Calculated properties

1. AgGeSiP3 [Cm], anion: P: DFT-r2SCAN reaction energy for hydrolysis to PH3 -1.68 eV per H₂O
2. Mn2BaP2 [I4/mmm], anion: P: DFT-r2SCAN reaction energy for hydrolysis to PH3 -0.42 eV per H₂O